Simulation summary

Compound & Symmetry & Functional & Result \\
\hline
hexagonal Mg15Sn & P-6m2 & DFT-r2SCAN & plasma frequency 5.36 eV; rms Fermi velocity 8.03 ×10⁵ m/s; resistivity times mean free path 14.5 ×10⁻¹⁶ Ω m²; lowest plasma frequency 5.30 eV; highest plasma frequency 5.38 eV; resistivity times mean free path along best axis 14.3 ×10⁻¹⁶ Ω m² \\
monoclinic CuLa6Te5 & C2/m & r2SCAN+rVV10 & plasma frequency 1.93 eV; rms Fermi velocity 2.79 ×10⁵ m/s; resistivity times mean free path 40.5 ×10⁻¹⁶ Ω m²; lowest plasma frequency 1.84 eV; highest plasma frequency 2.06 eV; resistivity times mean free path along best axis 35.0 ×10⁻¹⁶ Ω m² \\
cubic AlTe4V2 & Fd-3m & r2SCAN+rVV10 & plasma frequency 0.51 eV; rms Fermi velocity 1.19 ×10⁵ m/s; resistivity times mean free path 277 ×10⁻¹⁶ Ω m²; spin polarisation of current 100 % \\
monoclinic AuIn3La3 & C2/m & DFT-r2SCAN & plasma frequency 1.92 eV; rms Fermi velocity 2.58 ×10⁵ m/s; resistivity times mean free path 37.9 ×10⁻¹⁶ Ω m²; lowest plasma frequency 1.41 eV; highest plasma frequency 2.45 eV; resistivity times mean free path along best axis 25.6 ×10⁻¹⁶ Ω m² \\
ScPt2B & P6222 & DFT-r2SCAN & plasma frequency 1.20 eV; rms Fermi velocity 2.13 ×10⁵ m/s; resistivity times mean free path 87.8 ×10⁻¹⁶ Ω m²; lowest plasma frequency 1.03 eV; highest plasma frequency 1.49 eV; resistivity times mean free path along best axis 76.8 ×10⁻¹⁶ Ω m² \\
monoclinic HfSTe & C2/m & r2SCAN+rVV10 & plasma frequency 1.19 eV; rms Fermi velocity 3.98 ×10⁵ m/s; resistivity times mean free path 156 ×10⁻¹⁶ Ω m²; lowest plasma frequency 0.34 eV; highest plasma frequency 1.71 eV; resistivity times mean free path along best axis 86.9 ×10⁻¹⁶ Ω m² \\
tetragonal Hf2NiZn & P4/mmm & DFT-r2SCAN & plasma frequency 3.35 eV; rms Fermi velocity 3.24 ×10⁵ m/s; resistivity times mean free path 15.6 ×10⁻¹⁶ Ω m²; lowest plasma frequency 2.41 eV; highest plasma frequency 3.73 eV; resistivity times mean free path along best axis 12.5 ×10⁻¹⁶ Ω m² \\
tetragonal Au5GeIn & P4/mmm & DFT-r2SCAN & plasma frequency 7.10 eV; rms Fermi velocity 10.8 ×10⁵ m/s; resistivity times mean free path 11.0 ×10⁻¹⁶ Ω m²; lowest plasma frequency 6.48 eV; highest plasma frequency 7.38 eV; resistivity times mean free path along best axis 10.2 ×10⁻¹⁶ Ω m² \\
monoclinic Mn3MoSc2 & C2/m & DFT-r2SCAN & plasma frequency 1.71 eV; rms Fermi velocity 1.45 ×10⁵ m/s; resistivity times mean free path 27.3 ×10⁻¹⁶ Ω m²; lowest plasma frequency 1.37 eV; highest plasma frequency 1.93 eV; resistivity times mean free path along best axis 22.8 ×10⁻¹⁶ Ω m² \\
monoclinic AuGe3Y3 & C2/m & DFT-r2SCAN & plasma frequency 1.98 eV; rms Fermi velocity 3.57 ×10⁵ m/s; resistivity times mean free path 48.4 ×10⁻¹⁶ Ω m²; lowest plasma frequency 1.70 eV; highest plasma frequency 2.43 eV; resistivity times mean free path along best axis 31.7 ×10⁻¹⁶ Ω m² \\
trigonal F8HgLi2Rb3 & P-3m1 & DFT-r2SCAN & plasma frequency 0.59 eV; rms Fermi velocity 0.62 ×10⁵ m/s; resistivity times mean free path 95.0 ×10⁻¹⁶ Ω m²; lowest plasma frequency 0.30 eV; highest plasma frequency 0.69 eV; resistivity times mean free path along best axis 72.5 ×10⁻¹⁶ Ω m² \\
Rh2SnAs & P21/c & DFT-r2SCAN & plasma frequency 1.95 eV; rms Fermi velocity 3.88 ×10⁵ m/s; resistivity times mean free path 54.0 ×10⁻¹⁶ Ω m²; lowest plasma frequency 1.48 eV; highest plasma frequency 2.63 eV; resistivity times mean free path along best axis 33.4 ×10⁻¹⁶ Ω m² \\
monoclinic AgAu8Ga2 & C2/m & DFT-r2SCAN & plasma frequency 5.63 eV; rms Fermi velocity 9.47 ×10⁵ m/s; resistivity times mean free path 15.7 ×10⁻¹⁶ Ω m²; lowest plasma frequency 4.97 eV; highest plasma frequency 6.49 eV; resistivity times mean free path along best axis 12.6 ×10⁻¹⁶ Ω m² \\
rhombohedral Ni3Ti4Zn & R-3m & DFT-r2SCAN & plasma frequency 2.63 eV; rms Fermi velocity 2.04 ×10⁵ m/s; resistivity times mean free path 15.5 ×10⁻¹⁶ Ω m²; lowest plasma frequency 2.26 eV; highest plasma frequency 2.80 eV; resistivity times mean free path along best axis 13.8 ×10⁻¹⁶ Ω m² \\
tetragonal Ga3La2Pt4Zr & P-4m2 & DFT-r2SCAN & plasma frequency 3.49 eV; rms Fermi velocity 3.76 ×10⁵ m/s; resistivity times mean free path 16.2 ×10⁻¹⁶ Ω m²; lowest plasma frequency 1.48 eV; highest plasma frequency 4.14 eV; resistivity times mean free path along best axis 11.4 ×10⁻¹⁶ Ω m² \\
BaCaPt10 & Pmmm & DFT-r2SCAN & plasma frequency 4.52 eV; rms Fermi velocity 5.27 ×10⁵ m/s; resistivity times mean free path 13.5 ×10⁻¹⁶ Ω m²; lowest plasma frequency 4.16 eV; highest plasma frequency 5.14 eV; resistivity times mean free path along best axis 9.98 ×10⁻¹⁶ Ω m² \\